First-principles data

Task: estimate the r²SCAN+rVV10 result for the (110) surface of PbAl2Br8 (space group C2/m).
Answer: ionization energy 7.49 eV

Task: estimate the r2SCAN result for the (100) surface of AlTa2O6 (space group Cmmm).
Answer: ionization energy 4.55 eV

Q: What does r²SCAN+rVV10 give for a (001)-oriented AgAl2AsSe2 surface (space group I-4m2)?
A: The ionization energy is 5.15 eV.

Task: estimate the r²SCAN+rVV10 result for a (0001)-oriented ZrSnO3 surface (space group R-3).
Answer: ionization energy 5.27 eV

Q: What does r2SCAN give for a (010)-oriented CuCdAlTe3 surface (space group Cc)?
A: The ionization energy is 4.92 eV.

Q: What does r2SCAN give for a (010)-oriented BaBS3 surface (space group P21/c)?
A: The ionization energy is 6.00 eV.

Task: estimate the r2SCAN result for the (001) surface of ScAsO3 (space group Pnma).
Answer: ionization energy 5.67 eV

Q: What does r²SCAN+rVV10 give for the (010) surface of LaI2Br (space group Cmcm)?
A: The ionization energy is 6.54 eV.

Task: estimate the r²SCAN+rVV10 result for a (10-1)-oriented Ba2Zn3F10 surface (space group C2/m).
Answer: ionization energy 7.18 eV

Task: estimate the r²SCAN+rVV10 result for a (100)-oriented Li2GeTe3 surface (space group Cmc21).
Answer: ionization energy 5.37 eV

Q: What does r2SCAN give for the (10-1) surface of Mg3WO6 (space group P21/c)?
A: The ionization energy is 7.71 eV.

Q: What does r2SCAN give for the (11-20) surface of MgCd4Se5 (space group P3m1)?
A: The ionization energy is 6.06 eV.

Q: What does r2SCAN give for a (010)-oriented wolframite-type gallium tantalate surface?
A: The ionization energy is 7.65 eV.

Task: estimate the r2SCAN result for the (001) surface of Sr2IrO5 (space group Pnma).
Answer: ionization energy 3.71 eV

Q: What does r2SCAN give for a (110)-oriented Y2CuGe4O12 surface (space group P-1)?
A: The ionization energy is 6.17 eV.

Q: What does r2SCAN give for a (110)-oriented BeGeAs2 surface (space group I-42d)?
A: The ionization energy is 5.25 eV.

Q: What does r2SCAN give for a (0001)-oriented BaZrTeO6 surface (space group P-31c)?
A: The ionization energy is 4.76 eV.

Task: estimate the r2SCAN result for the (011) surface of huttonite (thorium silicate).
Answer: ionization energy 7.22 eV

Q: What does r2SCAN give for the (100) surface of molybdenum oxytrifluoride (MoOF3) (space group P21/c)?
A: The ionization energy is 6.80 eV.

Task: estimate the r2SCAN result for the (110) surface of barium peroxide (BaO2) (space group Pa-3).
Answer: ionization energy 2.66 eV

Task: estimate the r²SCAN+D4 result for a (001)-oriented beta-germanium diselenide surface (space group P21/c).
Answer: ionization energy 6.05 eV

Task: estimate the r²SCAN+rVV10 result for the (001) surface of stannite Cu2CdSnS4 (space group I-42m).
Answer: ionization energy 5.16 eV

Q: What does r2SCAN give for a (10-2)-oriented SrBiVO5 surface (space group P-1)?
A: The ionization energy is 6.65 eV.

Task: estimate the r2SCAN result for the (100) surface of CuInGeSe4 (space group I-4).
Answer: ionization energy 5.65 eV